Calculated properties

Q: What does ωB97M-V//ωB97X-D3(BJ) give for the gas-phase dissociative electron attachment e⁻ + Co(SiCl3)(CO)3 → Co(CO)3 + SiCl3⁻ (remark: not checked against measurements; the double hybrid and the other functionals disagree)?
A: The thermochemical threshold energy at 0 K is -0.81 eV.